Calculated properties

Q: What does SevenNet-0 (machine-learned potential) give for Al3CoNi4 (Cmmm)?
A: The bulk modulus B is 164 GPa.

Q: What does r²SCAN give for Al3Ga4InN8 (P3m1)?
A: The unit-cell edge length a is 3.196 Å and the cell parameter along the c axis is 20.85 Å.

Q: What does r²SCAN give for Ag2LaZn (R-3m)?
A: The unit-cell edge length a is 4.620 Å and the cell parameter along the c axis is 14.69 Å.

Task: estimate the GGA-PBEsol result for Cu4PdZn5 (P4/mmm).
Answer: second-order elastic constant C33 147.3 GPa, second-order elastic constant C44 94.59 GPa and νH 0.386

Q: What does HISS+SOC give for a (010)-oriented surface of AcLaS4 (Cm) (10.3-Å-thick slab)?
A: The computed band gap is 3.4 eV.

Q: What does r²SCAN give for a (010)-oriented surface of Cd3S2Te (Imm2) (19.3-Å-thick slab)?
A: The VBM depth below vacuum is 5.5 eV.

Task: estimate the GFN1-xTB (tight binding) result for HfPt4Se10 (P-3m1) (remark: doubtful: it relaxed to a cell whose proportions differ from the given one's by over 8%).
Answer: DOS within ~0.4 eV of EF 0.526 states/eV per atom

Q: What does HISS give for a (110)-oriented surface of Sc4Y (I4/mmm) (4.7-Å-thick slab)?
A: The computed band gap is 0.0 eV.

Q: What does r²SCAN-L give for Au4MnZn3 (P4/mmm) (remark: not the ground state)?
A: The net magnetization is 0.5 μB/atom.

Q: What does HSE give for neutral silicon on the ruthenium site (site 3 of 5) in Ge3Ru4Si3 (C2) (periodic cell with 40 atoms)?
A: The computed maximum bandgap in the neighbourhood of the Fermi energy is 0.231 eV and the computed occupied-unoccupied gap is 0.231 eV.

Task: estimate the HISS result for D019 MoRh3 (P63/mmc).
Answer: computed band gap 0.0 eV

Q: What does HSE give for neutral selenium on the lead site in La5Pb3Se (P63/mcm) (periodic cell with 36 atoms)?
A: The DOS within ~0.4 eV of EF is 0.590 states/eV per atom.